Simulation summary

DFT-HSE06 gives PbTi2 (P63/mmc, #194) a G_Hill of 60.50 GPa, a VRH Young's modulus of 155.2 GPa, a single-crystal elastic constant C11 of 210.6 GPa, a single-crystal elastic constant C12 of 103.0 GPa, a single-crystal elastic constant C13 of 47.22 GPa and a single-crystal elastic constant C33 of 256.2 GPa.
PET-OMat-S (machine-learned potential) predicts that InMgYZn2 (I-4m2, #119) has a G_Hill of 16.55 GPa, a VRH Young's modulus of 45.41 GPa, a single-crystal elastic constant C11 of 66.20 GPa, a single-crystal elastic constant C12 of 63.84 GPa, a single-crystal elastic constant C13 of 43.21 GPa and a single-crystal elastic constant C33 of 102.2 GPa.
MACE-MPA-0 (machine-learned potential) predicts that NiPSr (P-6m2, #187) has a G_Hill of 43.64 GPa, a VRH Young's modulus of 108.9 GPa, a single-crystal elastic constant C11 of 150.3 GPa, a single-crystal elastic constant C12 of 52.92 GPa, a single-crystal elastic constant C13 of 35.05 GPa and a single-crystal elastic constant C33 of 111.5 GPa.
MACE-MPA-0 (machine-learned potential) predicts that GaIrSrTi (F-43m, #216) has a G_Hill of 7.73 GPa, a VRH Young's modulus of 22.68 GPa, a single-crystal elastic constant C11 of 154.6 GPa, a single-crystal elastic constant C12 of 98.04 GPa, a single-crystal elastic constant C44 of 1.89 GPa and a Poisson's ratio (Voigt–Reuss–Hill average) of 0.468.